Simulation summary

LAK on r2SCAN geometries run on reduced-density amorphous InGaZnO₄ (ρ = 5.53 g cm⁻³), In atom (bonded to 5 O; 3.86 Å from the defect) at interstitial H (charge -1; as a hydroxyl; nearest metals Ga at 2.4 Å, Zn at 2.5 Å, In at 3.1 Å, Ga at 3.4 Å and Zn at 3.6 Å) (remark: such values missed their lab check, which had only other elements; a learned potential made the glass; metals trap two of the electrons, and in HSE06 such forms are almost never as stable as charge +1; includes a lasting rearrangement of the glass) finished: C_Q (e²qQ/h) of ¹¹⁵In = -247 MHz